Q: What does DFT (LDA) give for Sb₂SSeTe (space group #160)?
A: The E$_{form}$ is -0.19 eV/atom.

Q: What does DFT-PBEsol give for a sheet of CdTeMoO6 (space group P-421m) (1 layer)?
A: The ionisation energy is 7.97 eV.

Q: What does hybrid DFT (HSE06) give for the (010) monoclinic dicopper tin trisulfide surface (5.7 Å thick film)?
A: The E$_{vac}$ − E$_{CBM}$ is 4.81 eV.

Q: What does DFT (LDA) give for tetragonal Si$_3$Ge (space group P$\bar{4}$m2)?
A: The V/N is 20.3 Å^3/atom.

Q: What does DFT (LDA) give for a neutral native Ga interstitial in tetragonal ScGa$_2$AlN$_4$ (space group P$\bar{4}$2m) (pure-element reservoirs, 32-atom supercell) (remark: doubtful: it includes the strain energy of another functional's geometry)?
A: The defect formation energy is 4.58 eV.

Task: estimate the DFT-PBE result for the (010) surface of Cd4SSe3 (space group Cm) (8.7 Å film).
Answer: average distance from each atom to its closest neighbor 2.581 Å, slab thickness d between the centres of the outermost atoms 7.010 Å and min. internuclear distance 2.486 Å

Task: estimate the PET-MAD-S 1.6 (machine-learned potential) result for the (10$\bar{1}$0) trigonal YIn$_2$N$_3$ surface (space group P$\bar{3}$m1) (11.8 Å thick film).
Answer: E$_{surf}$ 2.55 J m-2

Experiment gives ZrO2 (monoclinic, P21/c) a mean surface energy of 3.4 J/m² (surface enthalpy, anhydrous surface, averaged over facets, calorimetry on nanoparticles).
Task: estimate the MACE-MPA-0+D3(BJ) (machine-learned potential) result for the (001) surface of monoclinic ZrO2 (space group P21/c) (5.2 Å film).
Answer: E$_{surf}$ 1.27 J m-2

Q: What does HSE06@PBE give for monoclinic Si$_2$GeO$_6$ (space group C2)?
A: The computed bandgap is 6.69 eV.

Q: What does r²SCAN+D3(BJ) give for monoclinic TiSn$_2$S$_6$ (space group C2/m)?
A: The unit-cell edge length a is 13.38 Å, the unit-cell edge length b is 3.577 Å, the lattice parameter c is 8.496 Å, the mass density is 4.032 g/cm^3, the average distance from each atom to its closest neighbor is 2.497 Å and the β (conventional cell) is 104.6 degrees.

Task: estimate the DFT (LDA) result for an atomically thin sheet of hexagonal MoSeTe (space group P6$_3$mc) (2-layer-thick film) (remark: doubtful).
Answer: ionisation energy 5.74 eV

Q: What does vdW-DF-cx give for a neutral Se vacancy (site 1 of 4) in GeSb2Se4 (space group R3m) (28-atom cell, from the pure elements) (remark: doubtful: it includes the strain energy of another functional's geometry)?
A: The defect formation energy is 2.19 eV.

Q: What does DFT (r2SCAN) give for As incorporated on the P sublattice (site 2 of 3) in a sheet of silicon phosphide (substitution level 1/18) (remark: doubtful: it includes the strain energy of another functional's geometry)?
A: The energy of substitution is 0.14 eV.

Q: What does optB88-vdW give for orthorhombic Ca$_2$SnGe (space group Amm2)?
A: The computed bandgap is 0.00 eV.

Measurements on GaTe (C2/m) find an ionisation energy of 4.95 eV.
Q: What does DFT (LDA) give for a sheet of GaTe (space group R3m) (1 layer)?
A: The ionisation energy is 5.55 eV.

Task: estimate the DFT-PBE result for Pb incorporated on the Sc sublattice in orthorhombic Sc$_2$AlN$_3$ (space group Immm) (substitution level 1/10) (remark: doubtful: it includes the strain energy of another functional's geometry).
Answer: energy of substitution 8.09 eV

Task: estimate the WC result for the (001) B1 zinc(II) oxide surface (8.5 Å thick film) (remark: doubtful: it includes the strain energy of another functional's geometry).
Answer: E$_{surf}$ 0.78 J m-2

In the lab, NbTe4 (P4/mcc) shows a = 6.499, c = 6.837 Å (subcell of incommensurately modulated structure).
Task: estimate the DFT-PBEsol result for tetragonal niobium tetratelluride (space group P4/mcc).
Answer: unit-cell edge length a 6.466 Å, lattice parameter c 6.774 Å, mass density 7.075 g/cm^3, average distance from each atom to its closest neighbor 2.862 Å and mean interatomic distance between niobium and its 8 nearest neighbouring atoms 2.862 Å

Task: estimate the DFT (LDA) result for the (110) tetragonal Mn$_2$CoNi surface (space group P4/mmm) (8.1 Å thick film).
Answer: total magnetic moment per atom 1.99 μ_B/atom

Q: What does DFT (r2SCAN) give for Se substituting for Sb (site 1 of 5) in In4Al2PSb5 (space group P3m1) (1 in 15) (remark: doubtful: the moment doesn't fit the electron count, so bands are partly filled on this k-mesh)?
A: The net spin magnetization integrated over the cell is 0.575 Bohr magnetons and the maximum local spin moment is 0.043 Bohr magnetons.

Task: estimate the DFT (LDA) result for P substituting for Si in diamond cubic Si (space group Fd-3m) (1 in 32) (remark: doubtful: it includes the strain energy of another functional's geometry).
Answer: energy of substitution 0.09 eV

Task: estimate the DFT-PBE result for F incorporated on the O sublattice (site 2 of 3) in orthorhombic tantala (space group Pmmn) (dopant: F, 5%).
Answer: unit-cell edge length a 3.872 Å, unit-cell edge length b 13.11 Å, lattice parameter c 3.913 Å, mean dopant-site bond length (CN = 2) 2.045 Å and relative change in volume per atom 0.343 %

Q: What does GW (G0W0 from PBEsol) give for monoclinic Mo$_4$S$_5$Se$_3$ (space group Pm)?
A: The computed bandgap is 0.97 eV.

Task: estimate the DFT-PBE result for C substituting for N in rock-salt HfN (space group Fm-3m) (1 in 16).
Answer: unit-cell edge length a 4.555 Å, mean dopant-site bond length (CN = 6) 2.256 Å and relative change in volume per atom 0.450 %

Q: What does rev-vdW-DF2 give for an atomically thin sheet of hexagonal germanium carbide (space group P6$_3$/mmc) (2-layer-thick film)?
A: The cleavage energy E$_{cl}$ is 0.33 J m-2.

Q: What does DFT (r2SCAN) give for a (010) film of PtGe2 (about 12 Å thick, with Pb for the outermost Ge)?
A: The work function is 4.16 eV.

Task: estimate the DFT (LDA) result for an atomically thin sheet of HfZrSeS$_5$ (remark: doubtful).
Answer: ionisation energy 5.81 eV

Measurements on SiO2 (phase not stated) find a mean surface energy of 0.2577 J/m² (powder, filler surface in air, sum of dispersion and polar components, gravimetric wetting measurement).
Task: estimate the DFT-PBE result for the (010) monoclinic silicon dioxide surface (space group Cc) (4.4 Å thick film).
Answer: E$_{surf}$ 0.53 J m-2

Q: What does DFT-PBEsol give for the (010) monoclinic BiInS$_3$ surface (space group P2$_1$/m) (3.9 Å thick film)?
A: The E$_{surf}$ is 0.28 J m-2.

Q: What does DFT-PBE give for Cd substituting for Ga (site 1 of 2) in InGa2AlO6 (space group Cm) (1 in 6) (remark: doubtful: it includes the strain energy of another functional's geometry)?
A: The energy of substitution is 4.21 eV.

As measured, bulk AuTi3 (A15, Pm-3n) has a band gap of 0 eV (a metal, no gap).
Task: estimate the DFT-PBEsol result for the (111) L12 AuTi$_3$ surface (13.9 Å thick film).
Answer: computed bandgap 0.00 eV

Q: What does DFT (r2SCAN) give for the (10$\bar{1}$0) hexagonal hafnium orthosilicate surface (space group P6$_3$mc) (5.1 Å thick film)?
A: The E$_{surf}$ is 0.47 J m-2.